First-principles data

amorphous InGaZnO4 cooled from the melt at 270 K/ps, Zn atom (neighbours O at 2.01, 2.01, 2.06 and 2.06 Å; H at 2.02 Å; nearest metal Ga at 2.83 Å; 1.8 Å from the defect) at an O vacancy holding one H (charge 0; as H on metal; the missing O was bonded to 2 In, 1 Ga and 1 Zn; nearest metals Ga at 1.8 Å, Zn at 1.8 Å, In at 2.3 Å, In at 3.5 Å and In at 3.6 Å); r²SCAN (remark: a learned potential made the glass; this form is never the stable one in HSE06); site-projected s spin magnetisation (PAW sphere) 0.001 electrons; on-site p spin magnetisation within the PAW radius 0.001 electrons; atomic d spin population ρ_d within the PAW radius 0.005 electrons
reaction Ru(PhEt)(chd)* + O* → Ru(cyclo[CH2CHCHCHCHCH])(PhEt)* + OH* on Ru(0001), PhEt: ethylbenzene, chd: 1,3-cyclohexadiene; harmonic transition-state theory on rev-vdW-DF2 (remark: this method missed its lab check on barriers); 200 °C forward rate constant per site at unit coverages, log10(k/s⁻¹) -7.0; 300 °C forward rate constant per site at unit coverages, log10(k/s⁻¹) -3.4; 400 °C forward rate constant per site at unit coverages, log10(k/s⁻¹) -1.0; log10 of the backward rate constant in site⁻¹ s⁻¹ at 300 °C and unit coverages -17.4
thermal AB-cycle ALD of CoSi2 (A = Co(CH2CHCH2)(CO)3, B = SiH2I2) on Si-terminated CoSi2(111), doses: 10 Pa for 2 s then 100 Pa for 10 s, with 5 s purges; a mean-field microkinetic model on RPBE//rev-vdW-DF2 (worse than guessing on published processes) (remark: this model missed its lab check; growth from the precursor alone may be false; the model has no sink for the precursor's carbon, so any that stays limits growth; no growth of CoSi2; that may be false, as this functional puts deposition too far uphill); net GPC (Co, 100 °C) 0.00 atoms/nm²; net GPC (Si, 100 °C) 0.00 atoms/nm²; net GPC (Co, 200 °C) 0.00 atoms/nm²; net GPC (Si, 200 °C) 0.00 atoms/nm²; net GPC (Co, 300 °C) 0.00 atoms/nm²; net GPC (Si, 300 °C) 0.00 atoms/nm²
boron–phosphorus neutral-atom pair in isolation, lowest potential curve found, separated-atom asymptote set to zero; scalar-relativistic CCSD(T) (remark: not checked against measurements); interaction potential at an internuclear distance of 0.35 Å 587.6 eV; interaction potential at an internuclear distance of 0.4 Å 419.2 eV; interaction potential at an internuclear distance of 0.45 Å 304.8 eV; interaction potential at an internuclear distance of 0.5 Å 226.0 eV; interaction potential at an internuclear distance of 0.6 Å 131.9 eV; interaction potential at an internuclear distance of 0.7 Å 82.55 eV
Ti in place of one Mo atom 4.6 Å below the Mo(100) surface; rev-vdW-DF2; height h of Ti above the top atoms of the bare surface -4.60 Å; Ti displacement from the ideal lattice site 0.00 Å; shortest d(Ti–Mo) 2.72 Å; QTAIM charge of Ti 1.04 e; largest atomic displacement in the host lattice 0.02 Å
am-SiO2 with a surface OH concentration of 4.1 per nm², C atom (in C6H16HfN2; bonded to 3 H and C; one of 2 alike) of the adsorbed product of the step O-H* + O-Hf(NEtMe)3* → (O)2Hf(NEtMe)2* + HNEtMe (earlier: Hf(NEtMe)4 binds at O-H and loses NEtMe as HNEtMe), θ = 0.69 nm⁻²; PBEsol ΔSCF on r²SCAN+rVV10 geometries (remark: its lab check passed, but had no case like this; one small patch, and a learned potential made the glass; the surface is metastable, as it has a lower form; the product may have lower forms); C 1s BE (vs. E_vac of the adsorbate-free surface, one-point calibration to experiment) 289.81 eV
H/Si(110), reaction SnCl2(g) + H* → SnHCl2* (insertion in a surface bond) at a surface Si atom, lateral cell size 1.25 nm²; RPBE//r²SCAN+rVV10 (remark: not checked against measurements); activation energy from the adsorbed state 1.86 eV; energy of the transition state with respect to the infinitely separated reactants 1.94 eV; E_a (reverse) 1.49 eV; overall barrier height, max(E_j − E_i) over all states i and later states j 1.94 eV
N dangling bond (backed by three Ga) with O in place of the N near the interface of SiO2 on the polar faces of GaN, 1.0 Å deep in GaN, interface 2, N-face (000-1) GaN/SiO2; HSE (remark: one site in one model); spin-only total magnetic moment of the supercell, charge state 0 0.00 Bohr magnetons; shortest bond length of the O atom, to Ga, charge state 0 1.892 Å; partial charge of the oxygen atom from intrinsic atomic orbitals, charge state 0 -0.74 e
BuOH adsorbed on bare Cu2O(111), not dissociated, surface concentration 0.81E14 cm-2; r²SCAN+rVV10; shortest O-Cu bond length between adsorbate and surface 1.92 Å; shortest O-H···O hydrogen bond length, from the adsorbate's H to the acceptor 1.87 Å; largest-magnitude change in C-O bond length on adsorption (signed) 0.030 Å; largest-magnitude change in O-H bond length on adsorption (signed) 0.025 Å
am-In2O3, In atom (bonded to 6 O; 3.97 Å from the defect) at an O vacancy holding two H (charge 0; as two H on metals; the missing O was bonded to 4 In; nearest metals In at 2.0 Å, In at 2.2 Å, In at 2.3 Å, In at 2.6 Å and In at 3.7 Å); r²SCAN (remark: such values missed their lab check, which had only other elements; a learned potential made the glass); C_Q (e²qQ/h) of ¹¹⁵In -116 MHz; electric field gradient asymmetry parameter 0.68
elementary step SiCl(CH3)2* + * → SiClCH3* + CH3* on Cu(111); optB88-vdW//rev-vdW-DF2 (remark: the same calculation in rev-vdW-DF2 missed its lab check); activation energy from the adsorbed reactant 1.25 eV
amorphous Ga-Zn oxide (Ga:Zn = 5:1), O atom (of a hydroxyl; neighbours Zn at 1.95 Å (which has 5 O), Ga at 1.96 Å (5 O); H at 0.969 Å; 0.97 Å from the defect) at interstitial H (charge -1; as a hydroxyl; nearest metals Zn at 2.4 Å, Ga at 2.4 Å, Ga at 2.9 Å, Ga at 3.1 Å and Ga at 3.6 Å); r²SCAN (remark: not checked against measurements; a learned potential made the glass; metals trap two of the electrons, and in HSE06 such forms are almost never as stable as charge +1; includes a lasting rearrangement of the glass; without the cell's charged background, about 0.2 eV higher per unit of positive charge; with the core hole its sign may differ); initial-state O 1s core-level binding energy shift relative to the O average in the defect-free film -0.21 eV; initial-state O 1s core-level shift (CLS) from the same atom's binding energy in the pristine structure 0.73 eV
tetragonal niobium arsenide (NbAs) [I41md, #109], self-supporting film (orientation (001), thickness 0.59 nm), asymmetric slab of 4 atomic layers, ordered O adlayer (8.3 atoms/nm²) on the Nb-terminated top surface, 300 K, transport along the lower-conductivity in-plane <100> direction; RPBE on rescaled r²SCAN geometries (remark: not checked against measurements); G_ball/W 2.88 G₀/nm; specific ballistic conductance G_b/A 0.376 ×10¹⁵ S/m²; (G_bal/A)/(G_bal/A)_bulk 7.03; electrical conductivity normalized to the bulk value for the same constant relaxation time 5.74; G_bal/G_bal,clean along the same crystal direction 1.04
structurally amorphous PtSi, melt-quenched, static structure; LDA + Kubo-Greenwood on PBEsol geometries (remark: the same calculation in r2SCAN missed its lab check on glasses; a learned potential made the glass); ρ(T → 0) 204 μΩ·cm
cubic cobalt aluminide (CoAl) [Pm-3m, #221], F bound to the Co vacancy; r²SCAN+rVV10 on rescaled r²SCAN geometries (remark: not checked against measurements; run without spin, though r2SCAN would give the crystal moments); log₁₀(N_vac/N_host) for a trapped F fraction of 0.5 at T = 100 °C -39.7; log₁₀(N_vac/N_host) for a trapped F fraction of 0.5 at T = 400 °C -22.4; log₁₀(N_vac/N_host) for a trapped F fraction of 0.5 at T = 800 °C -14.5
gas-phase dissociative electron attachment e⁻ + SiF2(OMe) → SiF(OMe)⁻ + F; CCSD(T)//ωB97X-D3(BJ) (remark: not checked against measurements); thermochemical threshold at 0 K 4.54 eV
self-trapped-hole peroxide state (q = +2) in amorphous Ga2O3, on atoms within a few angstroms of one oxygen site at the valence band top, originally bonded to gallium atoms at 1.87, 1.98 and 2.07 Å; DD-PBE0 (remark: a learned potential made the glass; not checked against measurements, and a related check on crystals missed; a single hole may be bound too weakly; one site in one model); effective correlation energy U -0.40 eV
gaseous MoF2(NH2), name: amidodifluoromolybdenum; ωB97X-D3(BJ); Hirshfeld charge on Mo 0.73 e; Hirshfeld charge on each F atom -0.30 e; net charge on the amido ligand from Hirshfeld population analysis -0.12 e; Hirshfeld spin on Mo 2.75; Hirshfeld atomic spin population of each F 0.09; Hirshfeld-integrated spin density on the amide (NH2) ligand 0.07
an isolated pair of neutral Ca and Nb atoms, lowest electronic state found, classical scattering by the repulsive part of the potential, by centre-of-mass energy; scalar-relativistic PBE0 (remark: not checked against measurements); momentum transfer cross-section σ_mt at a collision energy of 100 eV 4.06 Å²; momentum transfer cross-section σ_mt at a collision energy of 300 eV 2.47 Å²; momentum transfer cross-section σ_mt at a collision energy of 1000 eV 1.29 Å²; momentum transfer cross-section σ_mt at a collision energy of 3000 eV 0.629 Å²
ferroelectric orthorhombic hafnia, Al-for-Hf substitution, charge 0, spin 1/2, about C1 symmetry, nucleus: Hf with 7 O at 2.01 to 2.36 Å, 2.36 Å from the atom with the most spin; DD-PBE0 on HSE06 geometries (remark: a lower, rearranged state exists; the electron may be partly the host's own; the isotropic part lacks core polarization); A_iso(¹⁷⁷Hf) -9.31 MHz; ¹⁷⁷Hf anisotropic hyperfine parameter b (A∥ = a + 2b) 0.10 MHz
reaction Rh(cod)(Cp)* → Rh(cyclo[CCHCHCHCH])(cod)* + H* on Rh(111) precovered with 5.1 H per nm², 1.57 nm² cell, cod: 1,5-cyclooctadiene; harmonic transition-state theory on rev-vdW-DF2 (remark: this method missed its lab check on clean surfaces' barriers; the barrier may be too high, as the path starts above the reactants' lowest state; may be too fast, as any rise to the separated fragments isn't counted); log10(k_f/s⁻¹) at 200 °C 9.6; log10(k_f/s⁻¹) at 300 °C 10.2; log10(k_f/s⁻¹) at 400 °C 10.7
orthorhombic rhodium silicide (RhSi) [Pnma, #62], Cu-for-Si substitution; RPBE (remark: not checked against measurements); E_f − E_f,min for Cu sites, Rh-rich limit bounded by zero native defect formation energy 0.00 eV; E_f − E_f,min for Cu sites, Si-rich limit bounded by zero native defect formation energy 3.35 eV; E_f − E_f,min for Cu sites at mid-range chemical potentials 0.52 eV
chlorine loss from adsorbed MoOCl4 (MoOCl4* → MoOCl3* + Cl*) on the Mo/Si-terminated (110) slab of tetragonal MoSi2; RPBE//rev-vdW-DF2 (remark: this method puts whole depositions too far uphill); reaction energy relative to isolated adsorbed species, without coadsorbate interactions -0.71 eV
zinc blende GeSi, Ni-for-Si substitution; HSE; d_NN(Ni–Ge) at q = 0 2.27 Å; Ni displacement from the ideal lattice site, charge state 0 0.21 Å; d_NN(Ni–Ge) at q = -1 2.28 Å; Ni displacement from the ideal lattice site, charge state -1 0.14 Å; d_NN(Ni–Ge) at q = -2 2.28 Å; Ni displacement from the ideal lattice site, charge state -2 0.13 Å
BCl3 adsorbed on the clean, buckled-dimer Ge(100)-p(2×2) surface, not dissociated, surface concentration 0.78E14 cm-2; HSE06-D3//r²SCAN+rVV10 (remark: the same calculation in r2SCAN+rVV10 missed its lab check; partly dissociated, with a bond stretched by over 18%; at best metastable, as a reacted form is lower in r2SCAN+rVV10); electronic adsorption energy ΔE_ads, exothermic negative -1.07 eV
Nb [Im-3m], in tension along [110], other stresses relaxed; r²SCAN (remark: the structure may change to another form before the highest stress); minimum eigenvalue of the acoustic tensor at 7.5% tensile strain 13.1 GPa; minimum eigenvalue of the acoustic tensor at 12.5% tensile strain 1.0 GPa
rutile TiO2 with 1 Bi for Ti and 1 interstitial H in 8 formula units, lowest arrangement found, stress-free, space group P1, the ideal rutile cell's axes a ≤ b; r²SCAN+rVV10 (remark: not checked against measurements); a-axis length 4.681 Å; lattice parameter b 4.814 Å; cell parameter along the c axis 3.037 Å; unit-cell volume per formula unit (V/Z) 34.13 Å³; largest deviation of α, β or γ from 90° 4.0 degrees
atomic C adsorbed on Ru/Si-terminated RuSi(110) (CsCl structure), lateral cell area: 0.97 nm²; r²SCAN+rVV10//rev-vdW-DF2 (remark: not checked against measurements; the surface itself rearranges); mean reaction energy per adsorbate for forming the adlayer from CH4(g) and H2(g), at 5.1 nm⁻² 2.66 eV; mean reaction energy per adsorbate for forming the adlayer from CH4(g) and H2(g), at 13.4 nm⁻² 2.87 eV
coherent epitaxial Co film on Mo(100); RPBE (remark: the same calculation in r2SCAN+rVV10 missed its lab check on wetting); incremental formation energy per atom of layer 1 vs. unstrained bulk metal (negative values indicate wetting) -0.25 eV; energy cost per atom of growing monolayer 2 from strain-free bulk metal 0.13 eV; energy cost per atom of growing monolayer 3 from strain-free bulk metal 0.23 eV; formation energy of the first monolayer per unit area, from the bulk metal and the bare substrate -0.40 J/m²; cohesive energy per atom of the first monolayer on the substrate, including film–substrate bonding, vs. free atoms (positive = bound) 4.60 eV; energy per film atom to move the first monolayer from on top of the substrate to just below its top layer 0.60 eV
amorphous Si3N4 surface with 4.3 NH2 nm⁻² and 4.3 NH nm⁻², reaction N-H* + Hf(OtBu)4 → N-Hf(OtBu)3* + tBuOH (Hf(OtBu)4 = tetrakis(tert-butoxo)hafnium), slab cell with a surface area of 2.33 nm²; rev-vdW-DF2//r²SCAN+rVV10 (remark: r2SCAN+rVV10 missed its lab check on barriers; its edge-sharing tetrahedra may be unusually reactive; one patch of a glass that a learned potential made; the slab has a lower form); activation barrier from the adsorbed state 0.48 eV; apparent activation energy relative to the separated reactants -0.64 eV
interstitial F in a non-crystalline In-Ga-Zn mixed oxide (In:Ga:Zn = 1:1:4 by moles of metal), site occupied as fluoride at defect charge -1, F bound 2.05 Å from Ga and 2.22 Å from In, electron chemical potential at the CBM, ½F2 reference state; HSE06 (relaxed in HSE06) (remark: a learned potential made the glass; not checked against measurements; one site in one model; includes a lasting rearrangement of the glass); charged-state formation energy (q = -1) -3.20 eV
polar orthorhombic (Pca21) Hf0.5Zr0.5O2 with Mg on 3.12% of the cation sites and compensating vacancies on 1.56% of the O sites, (111) film at +1% biaxial strain, one quasi-random Zr16Hf15MgO63 cell; r²SCAN+rVV10 (remark: not checked against measurements); cell length a 5.266 Å; lattice constant b 5.064 Å; unit-cell edge c 5.087 Å